First-principles data

According to rev-vdW-DF2, the reaction MoOCl4(g) + 4/3 Al(CH3)3(g) → Mo(s) + 4/3 AlCl3(g) + CO(g) + 3/2 H2(g) + 3 CH3(g) (remark: this method missed its lab check, putting depositions too far uphill) has an electronic reaction energy of 4.24 eV, a reaction free energy with each gas at 1 bar (200 °C) of 0.90 eV, a reaction free energy with each gas at 1 bar (300 °C) of 0.32 eV and a reaction free energy with each gas at 1 bar (400 °C) of -0.26 eV.
According to r2SCAN+rVV10, the reaction Si-N + CH3OH → Si-OCH3 + H-N of one molecule with one Si-N bond in amorphous SiBCN with 8% H (modelled as Si28B24N54C8H10) (at one 1.84 Å bond picked for a low transition state and for a low product, with the attacked Si bonded to 4 N, and the leaving N to 3 Si at angles of 108° and 129° to the bond, with the molecule beside it, before it reacts) (remark: the glass is a bond-switching model) has a Bader charge of the attacked Si of 3.09 e, a Bader charge of the leaving N of -2.27 e, a Bader charge of the molecule's O of -1.27 e and a Bader charge of the transferred H of 0.64 e.
At the GGA-PBEsol level, GaN in the flat-layer P6_3/mmc-type hexagonal structure (planarity imposed), with Mg on 25% and Ge on 25% of cation sites (zero external stress, random alloy modelled by one Ga24Mg12Ge12N48 SQS) (remark: not checked against measurements) shows an energy relative to the wurtzite phase of 351.2 meV per formula unit.
According to r²SCAN, the complex formed by a N-on-O substitution and an Y-on-Al substitution in alpha-Al2O3 (q = +1) (remark: such values missed their lab check, which had only other elements) has an initial-state Al 2p binding-energy shift from the perfect crystal (one atom 2.2 Å from the defect's centre) of 0.36 eV, an initial-state Al 2p binding-energy shift from the perfect crystal (one atom 2.3 Å from the defect's centre) of 0.33 eV, an initial-state Al 2p binding-energy shift from the perfect crystal (one atom 2.4 Å from the defect's centre) of 0.44 eV, an initial-state Al 2p binding-energy shift from the perfect crystal (one atom 3.7 Å from the defect's centre) of 0.43 eV and an initial-state Al 2p binding-energy shift from the perfect crystal (one atom 4.7 Å from the defect's centre) of 0.88 eV.
According to HSE, the complex formed by a Ge-on-Y substitution and an Y monovacancy in cubic O3Y2 (charge -1, spin 1/2, on the Y site with 6 O at a mean 2.28 Å and the Y site with 6 O at a mean 2.28 Å, about C1 symmetry, nucleus: O with 4 Y at 2.20 to 2.33 Å, 2.89 Å from the atom with the most spin) (remark: this charge is never the stable one) has an isotropic ¹⁷O hyperfine coupling a of -6.79 MHz, an axial ¹⁷O hyperfine coupling b (A∥ = a + 2b) of -4.77 MHz, a quadrupole coupling eQVzz/h of ¹⁷O of 0.71 MHz, a field-gradient asymmetry η of 0.59, a net spin on the atom (in its Voronoi cell) of 0.025 electrons and a net s spin on the atom (in its PAW sphere) of 0.001 electrons.
At the HSE06 on r2SCAN geometries level, an O atom (bonded to 4 Zn; 3.22 Å from the defect) at interstitial H (charge -1; as H on metal; nearest metals In at 1.8 Å, Zn at 2.7 Å, In at 2.8 Å, Zn at 2.9 Å and Zn at 2.9 Å) in amorphous oxide of In and Zn in the atomic ratio 1:5 (remark: such values missed their lab check; a learned potential made the glass; usually not the lowest form at this charge; includes a lasting rearrangement of the glass) shows a quadrupole coupling C_Q of ¹⁷O of 0.69 MHz.
According to HSE06-D3(BJ)//r2SCAN+rVV10, the reaction Mg* + 2 F* + iPrOH(g) → Mg vacancy + MgF(OiPr)(g) + HF(g) at a top Mg atom (originally bonded to 5 F) on MgF2(110) (1.58 nm² cell) (remark: r2SCAN+rVV10 missed its lab check on which materials etch) has an overall reaction energy per atom removed of 6.57 eV.
According to r2SCAN with a full core hole, an O atom (neighbours Ga at 1.84 Å (which has 4 O), Ga at 1.87 Å (4 O), Zn at 1.95 Å (4 O)) in amorphous oxide of Ga and Zn in the atomic ratio 1:1 (pristine structure from quench run 2, 1 eV line broadening, absolute energy scale set by the measured peak of ZnO) (remark: such values missed their lab check; a learned potential made the glass) has an onset of the O K-edge absorption (where the cross-section reaches 0.25 Mb) of 532.99 eV, a centroid of the O K-edge absorption (over 528 to 548 eV) of 538.62 eV and a peak energy of the O K-edge absorption (the only peak) of 534.6 eV.
At the ωB97M-V//ωB97X-D3(BJ) level, the gas-phase dissociation Hf(EtCp)(NMe2)⁺ (rearranged) → Hf(EtCp) + NMe2⁺ (rearranged) (remark: not checked against measurements) shows a dissociation energy at 0 K of 4.43 eV.
At the ωB97M-V/SMD//B3LYP-D4 level, the first transition state (TS1) for OH⁻ attack on In(OH)2(H2O)-PH2 (a cluster representing InP) leading to In–P bond rupture in water (no further explicit waters, etchant at 1 mol/L, hydrolysis; at this point: In-O forms and In-P breaks) shows a In-P Wiberg bond order (bond to the leaving group) of 0.15, an intrinsic atomic orbital charge on the central In of 1.57 e, an intrinsic atomic orbital charge on the leaving P of -0.62 e and a In-O Wiberg bond order (forming bond) of 0.29.
According to r²SCAN, the complex formed by Al at a substitutional site and S at a substitutional site in diamond cubic Si in No. 227 (most favourable atomic arrangement for each defect charge) has a transition level above valence band (+1/0) of 0.57 eV, a pressure coefficient of the transition level's height above the valence band (+1/0) of 4 meV/GPa and a pressure coefficient of the transition level's depth below the conduction band (+1/0) of -22 meV/GPa.
At the r2SCAN+rVV10 level, nitrogen- and fluorine-codoped monoclinic ZrO2, space group P21/c, with N on 1.56% and F on 1.56% of anion sites (fully relaxed Zr32O62NF supercell) (remark: not checked against measurements) shows an energy relative to the polar Pca21 phase of -36.1 meV per formula unit.
At the RPBE level, diffusion of the interstitial C along the coincidence interface of NiAl(110) with Ta-terminated WC-type TaN(0001) (13:20 lattice match, 16.1° rotation, strains of 1.5% and -0.6% in TaN) (remark: the same calculation in r2SCAN missed its lab check; an idealized interface) shows a segregation energy from the same defect in bulk NiAl (negative if bound) of -2.80 eV.
At the r²SCAN level, near-interfacial arsenic vacancy in the HfO2/GaAs(110) system (at 5.0 Å into GaAs off interface 1, the GaAs (110) upper face bordering HfO2, with bonds to 4 Ga) (remark: one site in one model; a metastable level in HSE06; the defect moves or rebonds away from this site; the same calculation in HSE06 missed its lab check) shows a transition level above valence band of GaAs (-1/-2) of 0.82 eV and a transition level above valence band of GaAs (-2/-3) of 0.48 eV.
At the RPBE level, a Ga dangling bond back-bonded to three N atoms near the interface of SiO2 on the polar faces of Al0.25Ga0.75N (0.6 Å into the Al0.25Ga0.75N from interface 1, the metal face, (0001), of Al0.25Ga0.75N against SiO2, total charge 0, reaction: among the atoms of Ga• + H2O, a step that breaks Ga-O and O-H and forms Al-O, Ga-H, Ga-O and Ga-O) (remark: one path at one site in one model; a more direct path may be much lower; may include a change elsewhere in the stack; not checked against measurements) shows an energy of the transition state relative to the neutral dangling bond alone and H2O in the gas of 0.96 eV.
At the r²SCAN level, an O atom (bonded to 4 In; 2.86 Å from the defect) at interstitial H (charge -1; as H on metal; nearest metals In at 1.7 Å, In at 2.2 Å, In at 2.6 Å, In at 2.8 Å and In at 2.9 Å) in In2O3 in the amorphous phase (remark: such values missed their lab check; a learned potential made the glass; usually not the lowest form at this charge; the sign means little, as η is near 1) shows a quadrupole coupling C_Q of ¹⁷O of 1.19 MHz and a field-gradient asymmetry η of 0.95.
At the HSE level, the complex formed by a C-on-N substitution and a Zr-on-Al substitution in wurtzite AlN (charge -1, spin 1/2, about Cs symmetry, nucleus: Al with 4 N at 1.87 to 1.93 Å, 2.91 Å from the atom with the most spin, mean of 2 alike) (remark: the isotropic part lacks core polarization) shows a principal ²⁷Al hyperfine value (smallest in size) of 2.35 MHz, a principal ²⁷Al hyperfine value (middle in size) of -4.20 MHz and a principal ²⁷Al hyperfine value (largest in size) of -5.09 MHz.
According to B2GP-PLYP-D3(BJ)//ωB97X-D3(BJ), the gas-phase dissociative ionization e⁻ + ScCp2Br → ScCpBr⁺ + Cp + 2 e⁻ (remark: not checked against measurements) has a thermochemical threshold energy at 0 K of 10.40 eV.
According to binary-encounter-Bethe (BEB) theory on G0W0 levels//ωB97X-D3(BJ), gaseous BCl2(OH) (name: dichloro(hydroxy)borane) (remark: not checked against measurements) has an electron energy at the peak of the ionization cross section of 76 eV.
According to r²SCAN, an ordered alloy with Cd on 1 of 16 W sites in W in No. 229 (neutral W15Cd supercell, space group Pm-3m, uniaxial tension along [100], transverse stresses relaxed) has a volume change (at 1% tensile strain) of 0.4 %, a volume change (at 2.5% tensile strain) of 1.0 %, a volume change (at 5% tensile strain) of 2.0 %, a volume change (at 7.5% tensile strain) of 2.8 %, a volume change (at 10% tensile strain) of 3.3 % and a volume change (at 12.5% tensile strain) of 3.8 %.
According to RPBE on r2SCAN+rVV10 geometries, a shorted capacitor of polar (Pca21) Hf0.5Zr0.5O2 (001) between Mo(110) electrodes (8 cation planes thick, ordered alloy, bcc Mo strained to fit the film, abrupt single-domain model, polarization counted from cubic fluorite, with V in place of all the outermost cations and 1/2 O added for each outermost cation at its top interface) (remark: not checked against measurements; sensitive to spin) has a difference between the polarities in the two interfaces' mean electron barrier (polarized up minus down) of 0.16 eV.
At the r2SCAN with HSE06 band edges level, an Ag interstitial defect in corundum-type Ga2O3 (remark: a lower state may be missing; less sure for a partly filled d or f shell; a charge may not be stable; an unsure finite-size correction; the carriers may be the host's own; the host's gap may be too narrow; the guest may have taken a host atom's site) shows a transition level above valence band (+5/+4) of 0.27 eV and a transition level below conduction band (+5/+4) of 4.37 eV.
At the r2SCAN molecular dynamics level, the recoil ejection of N from the surface of TiN(111), with a full layer of O in the places of the next N (N sitting 2.18 Å below the top atom, 6-fold coordinated to substrate Ti, kicked straight out along the normal, lateral cell area 0.93 nm², 0 K) (remark: not checked against measurements) shows an outward kinetic energy left to the N once it has escaped (estimated after a recoil of 18.31 eV) of 1.51 eV.
According to DD-RSH-CAM, vanadium (V, which isn't a vacancy) on Sb's site in stibnite Sb2S3 in Pnma (on the 4c site with 5 S neighbours at a mean 2.70 Å) (remark: this method missed its lab check on levels) has an emission width at 300 K (electron capture at charge 0) of 0.38 eV.
According to HSE06 on r2SCAN geometries, an O atom (bonded to 1 In, 1 Ga and 2 Zn; 3.59 Å from the defect) at interstitial H (charge -1; as H on metal; nearest metals In at 1.8 Å, Ga at 1.9 Å, Zn at 2.5 Å, Zn at 3.2 Å and In at 3.3 Å) in amorphous multicomponent oxide with In, Ga and Zn cations in a mole ratio of 2:1:3 (remark: such values missed their lab check; a learned potential made the glass; usually not the lowest form at this charge; includes a lasting rearrangement of the glass) has a quadrupole coupling C_Q of ¹⁷O of 3.53 MHz.
At the RPBE//rev-vdW-DF2 level, the reaction Cu(hfac)(vtms)(g) + 1/2 H2(g) → Cu(s) + Hhfac(g) + vtms(g) (Hhfac: hexafluoroacetylacetone (enol), hfac: hexafluoroacetylacetonate, vtms: vinyltrimethylsilane, SiC5H12) (remark: this method missed its lab check, putting depositions too far uphill) shows an electronic reaction energy of -0.11 eV, a reaction free energy with each gas at 1 bar (200 °C) of -0.63 eV, a reaction free energy with each gas at 1 bar (300 °C) of -0.74 eV and a reaction free energy with each gas at 1 bar (400 °C) of -0.85 eV.
According to r²SCAN, a Cl-on-S substitution in molybdenite (MoS2) in No. 194 (total magnetic moment 0 μB for q = +1 and 1 μB for q = 0) (remark: from an extrapolated curve; such barriers missed their lab check, and real ones can be far lower) has a classical capture barrier from the configuration-coordinate curves (hole capture at charge 0) of 0.15 eV.
According to optB88-vdW//rev-vdW-DF2, adsorbed HCOO on Ru(10-15) bearing 0.6 preadsorbed 4-isopropyltoluene (p-cymene) molecules per nm² (1.69 nm² cell, cymene: p-cymene) (remark: the same calculation in rev-vdW-DF2 missed its lab check on clean surfaces; the search may have missed a lower arrangement of the layer) has a formation energy (against H2O(g), CH4(g) and H2(g)) of -0.17 eV.
At the optB88-vdW on rev-vdW-DF2 geometries level, an ordered monolayer of the sulfonic acid C18H38O3S (R-SO3H → RSO3* + ½ H2, R = octadecyl) on bare (110) surface of RuAl (molecular coverage 3.19 nm⁻², 2 per periodic cell) (remark: not checked against measurements; r2SCAN+rVV10's magnetism here may be an artefact) shows a reaction energy per molecule (from the uncoated surface and the gas, negative if favourable) of -3.78 eV.
At the r²SCAN level, zinc blende GaN co-doped with 25% Be and 25% Zr on the cation sites (zero external stress, random alloy modelled by one Ga24Be12Zr12N48 SQS) (remark: not checked against measurements) shows an energy relative to the wurtzite phase of 85.1 meV per formula unit.
According to DD-RSH-CAM, a Pt-on-Zn substitution in zinc-blende SeZn has an emission width at 300 K (hole capture at charge -1) of 0.29 eV.
According to HSE06 ΔSCF on r2SCAN geometries, the complex formed by an In-on-Ga substitution and a Li interstitial defect in hexagonal GaN (charge +1, atom: Li with 3 N at 1.89 to 1.95 Å and 6 Ga at 2.29 to 2.43 Å, part of the defect) (remark: such values missed their lab check, which had only other elements) has a core-level Li 1s binding-energy shift (relative to Li on Ga's site at charge -2) of 3.79 eV.